- bare (010) surface of NiSi (space group Pnma, b < a and b < c), O atom (bonded to C) of intact adsorbed CO2, coverage 0.89 per nm²: r²SCAN+rVV10 (remark: the thin slab distorts; the surface is metastable, as it has a lower form) O–C bond length 1.19 Å, height h above the top non-H atom of the adsorbate-free slab 2.7 Å